* BaPtSi3(100) surface [#107], 6.6 Å thin film: DFT-PBEsol DOS within ~0.2 eV of E_F 0.504 states/eV per atom
* PtNiGeSi [P4mm]: DFT-PBEsol B_0 173 GPa
* BaSrNb2O6 [Fm-3m], neutral Ba interstitial, 30-atom cell, from the pure elements: DFT-PBE (remark: doubtful) defect formation energy 8.9 eV
* ordered AlTe0.5Se0.5, two-dimensional (2D) nanosheet: DFT-PBEsol mean 2D Young's modulus 62.48 N/m
* alpha-quartz O2Si: DFT-HSE06 theoretical band gap 7.5 eV; vs experiment: band gap 9.0 eV (quartz, approximate)
* Ag5Mg3 [#21]: DFT-PBEsol density ρ 7.341 g/cm^3, average nearest-neighbour interatomic distance 2.814 Å, cell parameter a 5.650 Å, unit-cell parameter b 8.619 Å, c-axis lattice parameter 5.687 Å, avg. distance from Ag to its 12 NNs 2.909 Å
* MoS2Se2W [#187], neutral Mo_Se defect, cell size N_atoms = 24: rev-vdW-DF2 net μ_spin per cell 2 Bohr magnetons, highest spin moment of any atom 1.540 Bohr magnetons
* Si6Ta2W(001) surface [#21], 13.1 Å thin film: DFT-PBEsol surface formation energy 2.5 J m-2
* BeCd4Se2Te3(010) surface [#8], 4.3 Å thin film: PET-OMAD-S (machine-learned potential) surface formation energy 0.3 J m-2
* Zn2Al5 [C2/m], Hg substituting for Zn, 1 in 10: DFT-PBE cell parameter a 9.668 Å, unit-cell parameter b 2.866 Å, c-axis lattice parameter 8.398 Å, average bond length at the dopant site (12 nearest neighbors) 2.930 Å, lattice volume change on a per-atom basis 1.510 %
* GeHfN8Si4 [#6]: GFN1-xTB (tight binding) hole conductivity effective mass (directional harmonic mean) 2.958 m₀, arithmetic mean of the Voigt and Reuss shear moduli 32.00 GPa, Hill-averaged Young's modulus 89.83 GPa, frequency of the highest optical mode at Γ in the computed cell 991.6 cm^-1, Hill-averaged Poisson ratio 0.403, longitudinal wave speed c_L in a polycrystal 6.569 km/s
* Al4C5HfZr [#160]: PET-MAD-S 1.6 (machine-learned potential) B_0 177 GPa